Crystal & System & Theory & Remark & ⁷¹Ga C_Q [MHz] & Electric-field-gradient (EFG) asymmetry η \\
\hline
InGaZnO4 in the amorphous state & Ga atom (bonded to 5 O; 3.52 Å from the defect) at an O vacancy holding one H (charge +1; as H on metal; the missing O was bonded to 3 In and 1 Ga; nearest metals In at 2.2 Å, Ga at 2.3 Å, In at 2.3 Å, In at 2.7 Å and Ga at 3.6 Å) & DFT (r2SCAN) & such values missed their lab check; a learned potential made the glass & -15.5 & 0.20 \\